DFT results

[r2SCAN meta-GGA] cubic Y2O3 (Ia-3), Al on Y's site next to Al on Y's site, charge 0, on the Y site with 6 O at 2.25 to 2.33 Å and the Y site with 6 O at 2.28 Å (remark: such values missed their lab check, which had only other elements): ΔEB(Y 3d) w.r.t. perfect bulk (initial-state approx., 1 atom, 2.7 Å from defect center) = 0.14 eV, average change in yttrium 3d binding energy from its perfect-crystal value for 2 atoms 4.3 Å from the defect center (initial-state approximation) = 0.18 eV, average change in yttrium 3d binding energy from its perfect-crystal value for 2 atoms 4.6 Å from the defect center (initial-state approximation) = 0.08 eV, ΔEB(Y 3d) w.r.t. perfect bulk (initial-state approx., 1 atom, 5.1 Å from defect center) = 0.32 eV, ΔEB(Y 3d) w.r.t. perfect bulk (initial-state approx., 1 atom, 5.3 Å from defect center) = -0.01 eV